## ruthenium thermal ALD on the Ru(10$\bar{1}$1) surface by alternating Ru(TMM)(CO)$_3$ and N$_2$H$_4$ pulses, doses: 10 Pa for 2 s then 100 Pa for 10 s, with 5 s purges, tmm: trimethylenemethane
a mean-field microkinetic model on rev-vdW-DF2 (worse than guessing on published processes) results
remark: this model missed its lab check; the model has no sink for the precursor's carbon, so any that stays limits growth; no sign that the precursor is stable; rests on which adsorbates are assumed to crowd each other; the precursor may go on decomposing, so the real window may end far lower; the film may be impure
ALD window upper limit (scan range 50–400 °C): 400 °C

## CpIr(CO)2/purge/NH$_3$/purge sequence for thermal Ir ALD on Ir(211), doses: 10 Pa for 2 s then 100 Pa for 10 s, with 5 s purges
a mean-field microkinetic model on RPBE//rev-vdW-DF2 (worse than guessing on published processes) results
remark: this model missed its lab check; every site acts as a step edge in the model; the precursor already loosens a ligand as it lands; the model has no sink for the precursor's carbon, so any that stays limits growth; no sign that the precursor is stable
ALD window upper limit (scan range 50–400 °C): 400 °C

## thermal ALD of Rh on Rh(111) using sequential pulses of Rh(C$_2$H$_4$)$_2$(acac), HI and H$_2$, doses: 10 Pa for 2 s then 100 Pa for 10 s then 100 Pa for 10 s, with 5 s purges, acac: acetylacetonate
a mean-field microkinetic model on rev-vdW-DF2 (worse than guessing on published processes) results
remark: this model missed its lab check; the model has no sink for the precursor's carbon, so any that stays limits growth; no sign that the precursor is stable; the precursor may go on decomposing, so the real window may end far lower; the film may be impure; by-products leave only because the model's crowding weakens their binding; the window has gaps
ALD window upper limit (scan range 50–400 °C): 400 °C

## thermal ALD of Mo on Mo(321) from MoF6, then Si2H6, doses: 10 Pa for 2 s then 100 Pa for 10 s, with 5 s purges
a mean-field microkinetic model on optB88-vdW//rev-vdW-DF2 (worse than guessing on published processes) results
remark: this model missed its lab check; every site acts as a step edge in the model; some by-products' volatility is assumed
ALD window upper limit (scan range 50–400 °C): 400 °C